An O atom (neighbours Ga at 2.02 Å (which has 5 O), In at 2.08 Å (5 O), In at 2.10 Å (5 O), Zn at 2.40 Å (5 O); 2.55 Å from the defect) at an O vacancy holding one H (charge -1; as H on metal; the missing O was bonded to 1 In, 1 Ga and 1 Zn; nearest metals In at 1.6 Å, Ga at 1.7 Å, Zn at 2.5 Å, Zn at 2.7 Å and Ga at 3.7 Å) in InGaZnO4 (amorphous) was studied in HSE06 ΔSCF on r2SCAN geometries (remark: not checked against measurements; a learned potential made the glass; metals trap two of the electrons, and in HSE06 such forms are almost never as stable as charge +1; without the cell's charged background, about 0.2 eV higher per unit of positive charge), where its O 1s core-level binding energy shift relative to the O average in the defect-free film equals -0.49 eV.